First-principles data

* AlFe2 [I4_1/amd, No. 141], (1 1 0) surface plane, d_slab = 3.8 Å: HSE06 hybrid DFT (remark: doubtful) spin polarization near EF 35.47 %
* AuAg4, (10-11) film, about 10 Å thick ({733} on the underlying cubic axes), with Cu for the outermost Ag: WC WF 4.51 eV
* CaLiAs [P4/nmm, No. 129]: GGA-PBEsol single-crystal elastic constant C33 63.30 GPa, single-crystal elastic constant C44 40.57 GPa, VRH Poisson's ratio 0.192, longitudinal sound velocity vl (polycrystalline) 5.344 km s⁻¹, transverse sound velocity vt of the polycrystalline aggregate 3.299 km s⁻¹, θD^el 397.7 K
* Sn4PSe3 [I4/mmm, No. 139], (1 0 0) surface plane, d_slab = 5.8 Å: HISS computed energy gap 0.00 eV
* Ta2CS2, two-dimensional (2D) nanosheet: HSE06 hybrid DFT density of electronic states g(E) within roughly 0.4 eV on either side of the Fermi level 0.221 states/eV per atom
* Ni2CoV3 [P4/mmm, No. 123], (1 0 1) surface plane, d_slab = 9.8 Å: GGA-PBEsol surface energy σ 3.25 J m-2
* IrBa3O7 [P4/mbm, No. 127]: DFT-LDA density of electronic states g(E) within roughly 0.4 eV on either side of the Fermi level 0.733 states/eV per atom, spin polarization near EF 5.61 %, maximum atom-resolved spin moment 0.224 μB
* Ba3Ti2PbO9 [Amm2], neutral Ba vacancy (site 2 of 2), 30-atom cell: r2SCAN meta-GGA average outward breathing displacement of the defect's nearest neighbours 0.033 Å, largest displacement of a host atom 0.121 Å